First-principles data

Ni3PdAg in C2/c | r2SCAN+rVV10 | density of states within about 0.2 eV of the Fermi level 0.812 states/eV per atom | spin polarisation near the Fermi level -64.67 % | largest spin moment on one atom 0.825 μB